First-principles data

LiCr₄N₅ (101̄4) (R3̄m); DFT-r2SCAN; electron work function: 4.6 eV
Ra₃Ga₃NbSi₂O₁₄ (P321); DFT-r2SCAN; G-modulus: 46 GPa; Young modulus: 119 GPa
TaNb8C3P5SBr (R3m); r2SCAN+D4; exfoliation energy per unit area: 22.7 meV/Å²; E_exf (no vdW term): 7.7 meV/Å²
ScHfFe4 (P63mc); DFT-r2SCAN; average energy of a set of vacancies: 2.99 eV